Calculated properties

When Cr3Ga in R-3m is calculated with r²SCAN+rVV10, the max. atomic moment is 2.47 Bohr magnetons, the saturation magnetisation μ_0M_s is 0.00 T and the ferromagnetic stabilization energy relative to the lowest competing magnetic order is -242 meV per magnetic atom.

When Tl4Fe3Cl12 in C2/m is calculated with r²SCAN+U+rVV10, the atomic volume is 24.4 Å3/atom.

We ran r²SCAN+U on KLiMnO3 in C2/m and found that its atomic volume is 12.9 Å3/atom.

We ran r²SCAN on PrNiTeO6 in P21/c (remark: 4f levels left out) and found that its computed E_gap is 0.99 eV.

When Hg3C2H2 in I213 is calculated with HSE06, the computed minimum direct band gap is 3.90 eV.

We ran r²SCAN on LiPF6 in P-31c and found that its mass density is 3.10 g/cm³, its energy above the lowest-energy combination of other phases is 10 meV atom⁻¹ and its cohesive energy per atom is 4.23 eV/atom. Experiment gives LiPF6 (R-3) a density of 2.84 g/cm³.

We ran r²SCAN+rVV10 on Li2PtO4H4(OH)2 in C2 and found that its net spin moment is 0.00 Bohr magnetons per atom.

We ran r²SCAN on TbBS3 in P63/m and found that its mass density is 3.88 g/cm³ and its energy above the lowest-energy combination of other phases is 127 meV atom⁻¹.

We ran r²SCAN on NaRhSnO4 in Imma and found that its net spin moment is 0.00 Bohr magnetons per atom.

We ran r²SCAN+rVV10 on LaBi2I4Br in P21/m and found that its net spin moment is 0.00 Bohr magnetons per atom.

We ran r²SCAN+rVV10 on FeNiSb2 in P-3m1 and found that its computed E_gap is 0.00 eV.

We ran r²SCAN on NiPdCu2 in P4/mmm and found that its mass density is 9.95 g/cm³, its cohesive energy per atom is 4.13 eV/atom and its N(E_F) is 0.63 per eV per atom.